First-principles data

At the DFT-PBEsol level, an arsenic substitutional on silicon in β-N$_4$Si$_3$ (P6$_3$/m) (relaxed off-site As, interstitial–vacancy-like configuration, defect charge -3) shows an As self-force constant along the softest principal axis of 6.7 eV/Å², an on-site IFC of As (intermediate axis) of 13.9 eV/Å² and an on-site spring constant k$_{max}$ of arsenic in the direction of greatest stiffness of 22.2 eV/Å².